First-principles data

At the r²SCAN+rVV10 level, La1 S4 Si1 Tl1 (P2₁) shows a distance between the nearest silicon and sulfur atoms of 2.10 angstrom, a distance between the nearest lanthanum and sulfur atoms of 2.89 angstrom and a distance between the nearest thallium and sulfur atoms of 3.25 angstrom. At the r2SCAN level, Al1 Bi1 Mg6 (Amm2) shows an interband part of Im ε(ω) at a photon energy of 3 eV of 7.0 and an interband part of Im ε(ω) at a photon energy of 5 eV of 1.4. According to r2SCAN, Pt1 Y1 Zn4 (Cmcm) has a formation energy per atom of -0.49 eV per atom. At the r2SCAN level, Cr1 Zn16 Zr2 (R3m) shows a μ_Cr of 3.57 Bohr magnetons.